Relaxed structures from a DFT study of Zr on Al's site next to Zr on Al's site in Al2O3 (R-3c)

They can include metastable forms, forms that only their symmetry keeps from distorting, and reference structures, such as a clean host or a free molecule. Many lattices were held, and may come from another functional. Learned potentials proposed many of the starting structures, and made any amorphous part.

A supercell with the defect (74 Al, 114 O and 2 Zr atoms, charge +1, net moment 1 μB), relaxed in HSE06:
190
Lattice="4.7596 10.9917 -4.3321 7.1393 -9.6178 -4.3321 -11.8989 -1.374 -4.3321" pbc="T T T"
Al 0.038 0.005 -11.1
Al 0.049 -2.791 -10.628
Al -2.366 1.438 -10.628
Al 2.405 1.381 -10.589
O -0.925 -4.143 -9.764
O -3.195 -3.023 -9.786
O 1.673 -2.873 -9.758
O -0.544 -1.256 -9.786
O -3.399 0.157 -9.786
O -0.709 1.27 -9.765
O -3.108 2.885 -9.758
O -0.925 4.127 -9.757
O -3.116 5.389 -9.755
O -3.113 -5.443 -9.739
O 4.041 -1.261 -9.749
O 1.511 0.025 -9.739
O 6.227 -0.001 -9.747
O 4.046 1.263 -9.746
O 1.655 2.854 -9.744
Zr -2.379 -1.374 -8.961
Al -4.781 -5.508 -8.912
Al 0.019 -5.509 -8.91
Al 2.401 -1.387 -8.912
Al 7.14 -1.384 -8.921
Al 4.766 2.747 -8.9
Al -4.759 2.772 -8.912
Al 0.002 2.771 -8.91
Al -2.404 6.867 -8.905
Al -4.757 -8.245 -8.427
Al -2.38 -4.252 -8.432
Al 2.4 -4.134 -8.44
Al 4.76 0.003 -8.427
Al 9.52 0 -8.424
Al -4.872 0.066 -8.432
Al 0.114 0.064 -8.432
Al -2.379 4.146 -8.44
Al 2.384 4.104 -8.415
Al -4.752 8.248 -8.431
O -3.829 -9.615 -7.588
O -1.654 -8.361 -7.573
O -6.412 -8.346 -7.591
O -4.036 -6.766 -7.575
O 0.732 -6.769 -7.579
O -6.222 -5.497 -7.595
O -1.444 -5.546 -7.572
O 3.309 -5.497 -7.584
O 0.762 -4.274 -7.59
O -4.041 -4.247 -7.582
O 5.489 -4.236 -7.587
O -1.547 -2.817 -7.582
O -6.462 -2.645 -7.59
O 3.112 -2.641 -7.595
O 7.856 -2.646 -7.61
O -4.045 -1.373 -7.582
O 0.939 -1.376 -7.582
O 5.675 -1.38 -7.591
O 10.438 -1.371 -7.561
O -6.46 -0.098 -7.572
O 3.118 -0.112 -7.575
O 7.873 -0.11 -7.561
O -1.545 0.068 -7.582
O -4.037 1.501 -7.582
O 0.766 1.522 -7.572
O 5.482 1.492 -7.587
O 10.247 1.481 -7.561
O 3.309 2.748 -7.573
O -6.221 2.756 -7.576
O -1.439 2.797 -7.59
O 8.059 2.763 -7.61
O -4.029 4.015 -7.595
O 0.737 4.018 -7.579
O 5.486 4.014 -7.58
O -6.401 5.604 -7.591
O -1.653 5.614 -7.584
O 3.109 5.599 -7.573
O -3.835 6.871 -7.587
O 0.92 6.857 -7.554
O -6.396 8.127 -7.61
O -1.659 8.131 -7.575
O -4.026 9.73 -7.58
Al 9.505 -2.783 -6.767
Al 7.116 1.403 -6.767
Al -7.145 -6.851 -6.749
Al -2.388 -6.891 -6.724
Al 2.379 -6.862 -6.734
Al -4.875 -2.808 -6.732
Al 0.11 -2.818 -6.732
Al 4.746 -2.763 -6.749
Al -7.153 1.392 -6.724
Al 2.403 1.377 -6.724
Al -2.374 1.504 -6.732
Al -4.739 5.492 -6.749
Al -0.006 5.491 -6.734
Al 4.761 5.496 -6.735
Al -2.38 9.617 -6.735
Al -4.758 -5.51 -6.259
Al -0.002 -5.525 -6.25
Al 4.759 -5.5 -6.262
Al -7.164 -1.358 -6.251
Al 2.392 -1.366 -6.259
Al 7.078 -1.394 -6.296
Al -9.525 2.722 -6.257
Al -4.772 2.754 -6.259
Al 0.027 2.761 -6.25
Al 4.741 2.766 -6.257
Al -2.375 6.872 -6.262
Al 7.136 6.872 -6.262
Al 2.38 -9.608 -6.242
Zr -2.379 -1.374 -6.204
Al 2.372 6.866 -6.242
O 4.034 -9.734 -5.415
O 1.649 -8.13 -5.409
O 6.405 -8.141 -5.415
O -0.923 -6.882 -5.404
O 3.837 -6.865 -5.422
O -3.108 -5.631 -5.41
O 1.65 -5.616 -5.414
O 6.407 -5.617 -5.417
O -5.54 -4.037 -5.425
O -0.711 -4.021 -5.399
O 4.031 -4.02 -5.423
O -3.4 -2.904 -5.378
O 1.507 -2.78 -5.425
O 6.195 -2.76 -5.426
O -8.068 -2.742 -5.414
O -10.245 -1.484 -5.409
O -5.506 -1.495 -5.399
O -0.544 -1.493 -5.378
O 4.028 -1.491 -5.425
O -7.877 0.119 -5.404
O 1.671 0.124 -5.41
O 6.395 0.125 -5.432
O -3.193 0.275 -5.378
O -10.448 1.361 -5.413
O -5.702 1.385 -5.41
O -0.921 1.394 -5.399
O 3.84 1.38 -5.412
O -7.874 2.635 -5.412
O 1.662 2.641 -5.404
O -3.106 2.695 -5.425
O 6.363 2.67 -5.407
O -5.482 4.234 -5.425
O -0.72 4.237 -5.414
O 4.023 4.246 -5.413
O -3.294 5.501 -5.423
O 1.458 5.493 -5.409
O 6.211 5.504 -5.417
O -0.732 6.755 -5.422
O 4.027 6.767 -5.415
O 1.654 8.36 -5.415
O 6.415 8.354 -5.422
O 3.833 9.618 -5.415
Al 4.751 -8.239 -4.589
Al 2.394 -4.142 -4.573
Al -9.523 -0.005 -4.568
Al 4.739 -0.01 -4.578
Al -2.37 4.144 -4.573
Al 2.378 4.128 -4.568
Al 4.769 8.249 -4.589
Al -2.368 -4.185 -4.535
Al -4.819 0.022 -4.535
Al 0.049 0.041 -4.535
Al 2.373 -6.866 -4.098
Al -4.783 -2.776 -4.064
Al 0.037 -2.755 -4.064
Al 4.739 -2.759 -4.108
Al -7.157 1.38 -4.083
Al -2.392 1.409 -4.064
Al 2.394 1.386 -4.083
Al 0 5.487 -4.098
Al 4.757 5.494 -4.095
O 3.107 -5.383 -3.255
O -1.652 -2.855 -3.27
O 3.104 -2.865 -3.252
O -4.026 -1.264 -3.27
O -1.461 -0.003 -3.27
O 3.107 5.376 -3.255
O 0.928 -4.129 -3.243
O 0.742 -1.258 -3.222
O -6.224 0.004 -3.241
O 3.292 0.003 -3.246
O -4.04 1.271 -3.222
O 0.736 1.266 -3.241
O -1.648 2.868 -3.243
O 3.106 2.865 -3.241
O 0.92 4.117 -3.248
Al -2.38 -1.374 -2.407
Al 2.387 -1.377 -2.402
Al 0 2.749 -2.403
Al 0.008 -0.005 -1.91
